Simulation summary

- rhombohedral lanthanum chromium oxide: r²SCAN+U+rVV10 electron band mass 0.99 m_e
- NaMgBi (P4/nmm, no. 129): r²SCAN+rVV10 electron band mass 0.08 m_e
- ZrGeTe3Se (P21/m, no. 11): DFT (r2SCAN) electron band mass 0.26 m_e
- InAlO2 (I-42d, no. 122): DFT (r2SCAN) electron band mass 0.54 m_e
- zinc imide (Pca21, no. 29): DFT (r2SCAN) electron band mass 0.21 m_e
- CaGeTe2 (Fd-3m, no. 227): r²SCAN+rVV10 electron band mass 0.44 m_e
- RbLiSnO2 (C2/m, no. 12): DFT (r2SCAN) electron band mass 0.95 m_e
- PTO (R3m, no. 160): DFT (r2SCAN) electron band mass 2.18 m_e